Simulation summary

r²SCAN, from the Fermi surface run on Nd₃Ni₆Ga₂ [Im-3m] finished: average plasma frequency = 2.04 eV
DFT (r2SCAN) run on ScCuZn [Amm2], (311) slab finished: surface energy σ = 1.6 J/m2